rev-vdW-DF2 predicts that MoO(OH) adsorbed on the Mo(321) surface has a shortest Mo-Mo bond length at the adsorbate/surface interface of 2.48 Å, a shortest adsorbate-to-substrate O–Mo bond distance of 2.02 Å, a longest Mo–O bond in the adsorbed species of 2.06 Å and an adsorbate O–H bond length of 0.98 Å.
rev-vdW-DF2 gives Mo((CH3)3CN)2(N(CH3)2)(NH) adsorbed on Mo/N-terminated β-Mo2N(001) (remark: the program warned about an electronic state) a shortest Mo-Mo bond length at the adsorbate/surface interface of 2.74 Å, a shortest adsorbate-to-substrate N–Mo bond distance of 1.96 Å, an intra-adsorbate C–C bond length of 1.54 Å, a longest Mo–N bond in the adsorbed species of 2.25 Å and a longest C–N bond in the adsorbed species of 1.47 Å.